Computed values

[PBEsol ΔSCF on r²SCAN+rVV10 geometries] adsorbate-free Ir (111) facet, surface Ir atom (bonded to 9 Ir, and to N of the adsorbate; 0.3 Å above the adsorbate-free surface's top heavy atom) beside reacted NF3 (split into FN (on Ir) and 2 × F (on Ir)), θ = 0.98 nm⁻² (remark: its lab check passed, but had no case like this; other products may be lower): core-level Ir 4f7/2 binding energy (from the Fermi level, calibrated to one measured line) = 61.19 eV, core-level Ir 4f7/2 binding-energy shift (relative to the substrate's own line) = 0.38 eV